Simulation summary

Crystal & Space group & Case & Theory & Nearest-neighbour W–S distance, charge state +3 [Å] & off-centre displacement of the W atom at charge +3 [Å] & Nearest-neighbour W–S distance, charge state +2 [Å] & off-centre displacement of the W atom at charge +2 [Å] & Nearest-neighbour W–S distance, charge state +1 [Å] & off-centre displacement of the W atom at charge +1 [Å] \\
\hline
zincblende zinc sulphide & F-43m & tungsten on the zinc site (W$_{Zn}$) & DD-RSH-CAM & 2.24 & 0.04 & 2.30 & 0.04 & 2.36 & 0.12 \\